crystal  symmetry  case  method  remark  result
AuSnSb  F-43m  -  r2SCAN+D3(BJ)  doubtful  density of states within about 0.2 eV of the Fermi level 0.291 states/eV per atom
MoPt<sub>2</sub>  Immm  under biaxial strain of +1% in the (010) plane  r2SCAN meta-GGA  -  density of states within about 0.2 eV of the Fermi level 0.594 states/eV per atom; mean Fermi velocity 5.430 10⁵ m/s; energy relative to the unstrained cell 3.708 meV/atom; mean in-plane stress, positive in tension 3.905 GPa
Ta<sub>3</sub>Ti<sub>2</sub>W<sub>3</sub>  Immm  +0.8% [001] uniaxial strain  DFT (PBEsol)  -  density of states within about 0.2 eV of the Fermi level 1.072 states/eV per atom; energy relative to the unstrained cell 0.675 meV/atom; uniaxial stress, positive in tension 1.660 GPa
Y4PSe2S  P2/m  -  TPSS  -  density of states within about 0.2 eV of the Fermi level 0.367 states/eV per atom
CoNiW<sub>2</sub>P<sub>4</sub>  P-3m1  -  DFT (PBEsol)  -  density of states within about 0.2 eV of the Fermi level 0.319 states/eV per atom
MnFe<sub>3</sub>PtNi<sub>3</sub>  Imm2  under biaxial strain of +0.5% in the (001) plane  DFT (PBEsol)  -  density of states within about 0.2 eV of the Fermi level 1.005 states/eV per atom; spin polarisation near the Fermi level 2.55 %; largest spin moment on one atom 2.690 μB; energy relative to the unstrained cell 0.469 meV/atom; mean in-plane stress, positive in tension 1.214 GPa
VCo<sub>3</sub>  Pm-3m  under biaxial strain of +1% in the (111) plane  DFT-LDA  -  density of states within about 0.2 eV of the Fermi level 0.813 states/eV per atom; mean Fermi velocity 2.912 10⁵ m/s; energy relative to the unstrained cell 4.338 meV/atom; mean in-plane stress, positive in tension 6.468 GPa
YbCo2Ga2  I4/mmm  -2% biaxial strain in the (001) plane  r2SCAN meta-GGA  doubtful: the average over energy may be far from the value at the Fermi level itself, and can even change the other way  density of states within about 0.2 eV of the Fermi level 1.861 states/eV per atom
ordered Ge<sub>1.5</sub>Si<sub>0.5</sub>C  P1  P = 5 GPa  HSE06 hybrid DFT  -  density of states within about 0.2 eV of the Fermi level 0.032 states/eV per atom
VNi<sub>7</sub>Ge<sub>2</sub>  I4/mmm  P = 2 GPa  r2SCAN meta-GGA  -  density of states within about 0.2 eV of the Fermi level 0.429 states/eV per atom
La<sub>2</sub>Au<sub>6</sub>Si  P-3m1  -  vdW-DF3-opt2  -  density of states within about 0.2 eV of the Fermi level 0.475 states/eV per atom
Ca<sub>2</sub>Ir<sub>4</sub>InGe<sub>3</sub>  P-4m2  -3.6% [001] uniaxial strain, lateral dimensions fixed  HISS  doubtful  density of states within about 0.2 eV of the Fermi level 0.304 states/eV per atom
Ru2IrO6  P-3m1  +0.8% biaxial strain in the (0001) plane  HSEsol+SOC  -  density of states within about 0.2 eV of the Fermi level 0.232 states/eV per atom
Nb<sub>3</sub>MoRu<sub>2</sub>  P4/mmm  -  rVV10  doubtful: the k-mesh, or the interpolation on it, may be too coarse  density of states within about 0.2 eV of the Fermi level 0.830 states/eV per atom
mercury telluride  P6<sub>3</sub>/mmc  -  DFT-LDA  -  density of states within about 0.2 eV of the Fermi level 0.511 states/eV per atom
ordered Zr<sub>0.5</sub>Ti<sub>0.5</sub>Se<sub>1.5</sub>Te<sub>0.5</sub>  Cm  -  rev-vdW-DF2  -  density of states within about 0.2 eV of the Fermi level 0.259 states/eV per atom